Computed values

Crystal & Symmetry & Method & Result \\
\hline
actinium tin oxide (Ac$_{2}$Sn$_{2}$O$_{7}$) & #227 & HSE06 hybrid DFT & computed direct band gap 3.91 eV; computed E$_{g}$^SOC 3.77 eV \\
SrSn2P2 & R-3m & HSE06 hybrid DFT & computed direct band gap 0.21 eV \\
In4ZrTiSe10 & P1 & HSE06 hybrid DFT & computed direct band gap 1.14 eV \\
SrMn2OTe2 & Pmmn & HSE06 hybrid DFT & computed direct band gap 2.97 eV \\